DFT results

Compound  System  Functional  Remark  Kinetic energy of the HCl along the normal (at 31.3 fs) [eV]  Kinetic energy of the HCl along the normal (at 64.3 fs) [eV]  Kinetic energy of the HCl along the normal (at 100.3 fs) [eV]  Kinetic energy of the HCl along the normal (at 142.3 fs) [eV]  Kinetic energy of the HCl along the normal (at 191.8 fs) [eV]
reconstructed amorphous SiO$_2$ with OH, plus 0.7 HCl per nm²  recoil ejection of HCl from the surface, kick along the outward normal to the group HCl as a whole, which has no covalent bonds to the surface and whose Cl lies 0.22 Å below the highest atom, 1.45 nm² cell at 0 K, one trajectory after a recoil of 0.5007 eV  r²SCAN molecular dynamics  a learned potential made the glass  0.47  0.41  0.32  0.23  0.15